DFT results

r2SCAN meta-GGA gives orthorhombic Hg4Se3S [Amm2] (-1.5% uniaxial deformation along [010]) a longest S bond length in the first coordination shell of 2.642 Å and an avg. transverse strain ε_T of 0.507 %.
r2SCAN+D3(BJ) predicts that monoclinic Al4S4TeSe [Cm] (biaxially strained by -1.5% in the (100) plane) has a longest S bond length in the first coordination shell of 2.382 Å and a (100) out-of-plane strain of 1.402 %.
HSE06+D3 predicts that triclinic Se5S3 [P1] (under an applied pressure of 4 GPa) has a longest S bond length in the first coordination shell of 2.271 Å and a volumetric strain of -22.72 %.
HSE06 hybrid DFT gives monoclinic ZnCd3S3Te [Pm] (biaxially strained by +1% in the (010) plane) a longest S bond length in the first coordination shell of 2.585 Å and a (010) out-of-plane strain of -0.939 %.
r2SCAN+D3(BJ) predicts that orthorhombic GaInS2Se [Cmc2_1] (-0.75% uniaxial deformation along [010]) has a longest S bond length in the first coordination shell of 2.709 Å and an avg. transverse strain ε_T of 0.088 %.
HSE06 hybrid DFT gives monoclinic Cd2Cs2SSe2 [C2/m] (biaxially strained by -2% in the (100) plane) a longest S bond length in the first coordination shell of 2.486 Å and a (100) out-of-plane strain of 1.739 %.
DFT (PBEsol) gives monoclinic Ag2SiS3 [Cc] (under an applied pressure of 4 GPa) a longest S bond length in the first coordination shell of 2.493 Å and a volumetric strain of -5.828 %.
DFT (PBEsol) gives triclinic InMnAgS3 [P1] (biaxially strained by +1% in the (001) plane) a longest S bond length in the first coordination shell of 2.529 Å and a (001) out-of-plane strain of -1.078 %.
r2SCAN+D3(BJ) gives HfZr2S2Se2Te2 [Cm] (+1.2% biaxial strain in the (001) plane) a longest S bond length in the first coordination shell of 2.592 Å and a (001) out-of-plane strain of -0.535 %.
r2SCAN meta-GGA predicts that orthorhombic ZnAg2SiS4 [Pmn2_1] (biaxially strained by +1% in the (001) plane) has a longest S bond length in the first coordination shell of 2.592 Å and a (001) out-of-plane strain of -0.767 %.
r2SCAN meta-GGA predicts that triclinic Au2SbAsS4 [P1] has a longest S bond length in the first coordination shell of 2.761 Å.
rVV10 predicts that Tl3Ga3SeS2Te3 [P1] (at 2 GPa) has a longest S bond length in the first coordination shell of 2.278 Å and a volumetric strain of -11.50 %.
r2SCAN+D3(BJ) predicts that N2S3O2 [C2/c] (at 8 GPa) has a longest S bond length in the first coordination shell of 1.622 Å and a volumetric strain of -23.28 %.
r2SCAN meta-GGA gives Cu2CdGeSSe3 [Cm] (at 2 GPa) a longest S bond length in the first coordination shell of 2.545 Å and a volumetric strain of -2.769 %.
r2SCAN meta-GGA gives orthorhombic Cd2PbS3 [Imm2] (+3% uniaxial deformation along [001]) a longest S bond length in the first coordination shell of 2.807 Å and an avg. transverse strain ε_T of -1.307 %.
r2SCAN+rVV10 gives FeC2N2S2 [C2/m] (-0.75% uniaxial strain along [100]) (remark: not the ground state) a longest S bond length in the first coordination shell of 1.640 Å and an avg. transverse strain ε_T of 0.200 %.
r2SCAN+D3(BJ) gives monoclinic PtSnS2Se2 [C2/m] (-1.6% uniaxial deformation along [001]) a longest S bond length in the first coordination shell of 2.546 Å and an avg. transverse strain ε_T of 0.540 %.
DFT (PBEsol) gives orthorhombic Cu3Ba2S5 [Cmmm] (biaxially strained by +1% in the (001) plane) a longest S bond length in the first coordination shell of 2.414 Å and a (001) out-of-plane strain of -0.636 %.
r2SCAN meta-GGA predicts that Sr2Sb2O2S3 [C2/m] (+2.4% biaxial strain in the (001) plane) has a longest S bond length in the first coordination shell of 3.357 Å and a (001) out-of-plane strain of -1.282 %.
r2SCAN meta-GGA predicts that orthorhombic MgCdS2 [Pmn2_1] (-2.4% uniaxial deformation along [001]) has a longest S bond length in the first coordination shell of 2.545 Å and an avg. transverse strain ε_T of 1.010 %.
r2SCAN meta-GGA predicts that Cs5K3S2Se2 [Cm] (-1.2% uniaxial strain along [100]) has a longest S bond length in the first coordination shell of 3.607 Å and an avg. transverse strain ε_T of 0.454 %.
r2SCAN meta-GGA predicts that PtSiS [Pca21] has a longest S bond length in the first coordination shell of 2.508 Å.
r2SCAN meta-GGA predicts that KSnS3 [P-1] (-1.5% biaxial strain in the (001) plane) has a longest S bond length in the first coordination shell of 2.578 Å and a (001) out-of-plane strain of 1.588 %.
r2SCAN meta-GGA predicts that triclinic Zn4Cd2SeS5 [P1] has a longest S bond length in the first coordination shell of 2.547 Å.